ZnGeO2 (P4mm) by rev-vdW-DF2 → V/N 15.0 A^3/atom
VCu2KSe4 (Ama2), -3% biaxial strain in the (100) plane by PBE → longest Se bond length in the first coordination shell 2.428 Å, perpendicular strain ε⊥ along the (100) normal 2.359 %
Ta3CN2 (Amm2), +1% biaxial strain in the (010) plane by PBEsol → length of lattice vector a 2.940 Å, length of lattice vector b 9.092 Å, c 5.223 Å, crystal density 13.86 g/cm3, average nearest-neighbor distance ⟨dNN⟩ 2.093 Å, shortest N–X distance (X in the first shell) 2.036 Å
NbSi2C3 (I-4m2) by r2SCAN → enthalpy of formation 0.00 eV per atom
Zn6MnV (P4/mmm), -1.6% biaxial strain in the (001) plane by LDA → V/N 12.3 A^3/atom
Ti2Hf2S4TeSe3, nanosheet, -0.75% uniaxial strain along a shortest lattice vector by PET-OMAD-S (machine-learned potential) → strain energy Es 0.395 meV/atom, 2D uniaxial stress σ (positive in tension) -0.462 N/m
Cd2TeS (P-4m2) by r2SCAN → mh* (harmonic average over directions) 0.246 mₑ
Ge2HfSiN4O2 (P1), +2% uniaxial strain along [010] by HSE06@PBE → calculated energy band gap 4.12 eV